First-principles data

Within RPBE//r2SCAN+rVV10, the reaction O-H* + Si(NMe2)4 → O-Si(NMe2)3* + HNMe2 (first ligand exchange) on OH-terminated α-cristobalite SiO2(101) with 4.9 OH nm⁻² as single silanols (1.63 nm² cell) (remark: r2SCAN+rVV10 missed its lab check on barriers) is found to have an Ea (from the adsorbed state) of 1.09 eV, an energy of the activated complex with the isolated reactants taken as zero of 1.47 eV, a ΔE‡_rev (adsorbed products → TS) of 1.86 eV and an effective barrier with desorption included (largest climb from any state to a later one along the reaction path) of 1.47 eV.